Simulation summary

CsGaNH [P3m1] by TASK => hole effective mass (harmonic mean over directions) 0.689 m0
Na2HgSiSSe3 [Cm] by WC => hole effective mass (harmonic mean over directions) 0.915 m0
Mg3ZnGe4As8 [P1] by DFT-r2SCAN => hole effective mass (harmonic mean over directions) 0.201 m0, maximum phonon frequency at Γ (simulation cell) 302.8 cm-1, ZnGeAs2–MgGeAs2 mixing energy (Pna21 endmembers as reference) 6.290 meV per atom
Na2InGaH4 [Amm2] by DFT (LDA) => hole effective mass (harmonic mean over directions) 0.246 m0
Rb2P3N3 [Fmmm] by DFT-r2SCAN (remark: doubtful) => hole effective mass (harmonic mean over directions) 0.563 m0
BeMg4S5 [I-4m2] by DFT-r2SCAN => hole effective mass (harmonic mean over directions) 0.835 m0
NaLiSeO4 [F-43m] by DFT-r2SCAN (remark: doubtful) => hole effective mass (harmonic mean over directions) 2.294 m0
NaLi2H3I2ClBr3 [P1] by DFT-PBEsol (remark: doubtful) => hole effective mass (harmonic mean over directions) 3.695 m0